First-principles data

Mg2IrAl3 (P63/mmc) was studied in r2SCAN meta-GGA, where its calculated bandgap equals 0.00 eV.
Within DFT (PBEsol), intermetallic MgScZr (P4/nmm, #129) is found to have a calculated bandgap of 0.00 eV.